Compound & Symmetry & Functional & Enthalpy of formation [eV atom⁻¹] \\
\hline
ScNb$_{3}$C$_{4}$ & Cmmm & DFT-r2SCAN & -0.73 \\
MnFe$_{3}$P$_{4}$ & Pm & DFT-r2SCAN & -0.45 \\
AgHgTeI & R3m & r2SCAN+rVV10 & -0.19 \\
BeBrCl & Ima2 & r2SCAN+rVV10 & -1.41 \\